PET-OMAD-S (machine-learned potential) predicts that ordered Sn0.25Ge0.75 in P-4m2 ((100) in-plane biaxial strain of +1%) has a lowest zone-center optical phonon frequency (negative if imaginary) of 55.56 1/cm.
GFN1-xTB (tight binding) gives HfTi3O8 in P2/m (-1% biaxial strain in the (001) plane) an electron effective mass m* of 1.41 m_0.
r2SCAN predicts that Li2AgSb in Cmcm ((001) plane strained biaxially by +2.4%, remaining dimensions unchanged) has a theoretical E_g^dir of 0.618 eV.
PBE predicts that RuCo3Si4 in R3 ((0001) in-plane biaxial strain of -0.75%) has a mean atomic volume of 11 Å3/atom.
PBE0@PBE gives SrHfO3 in P4/mbm ((110) plane strained biaxially by -4.5%, remaining dimensions unchanged) a theoretical E_gap of 6.2 eV. Experimentally, unstrained SrHfO3 (cubic perovskite, Pm-3m) has a band gap of 6.1 eV.
GFN1-xTB (tight binding) gives PtS in P4_2/mmc ((100) in-plane biaxial strain of +1.5%) an energy relative to the unstrained structure of 3.768 meV atom⁻¹ and a direction-averaged in-plane stress σ_ip (positive for tension) of 2.074 GPa.
PBEsol+SOC gives Ga6P5As in P-4m2 (uniaxial strain ε = -0.5% along [100]) a theoretical E_gap of 1.3 eV.
PET-MAD-S 1.6 (machine-learned potential) predicts that ordered Ga0.5In0.5N in R-3m has a mean atomic volume of 11 Å3/atom.